## tetragonal Ti3ZrNi4 [I4/mmm]
GGA-PBEsol results
remark: doubtful: the cell and its end members may not have kept one structure
excess enthalpy over a mechanical mixture of I4/mmm NiTi and I4/mmm NiZr: 20.05 meV atom⁻¹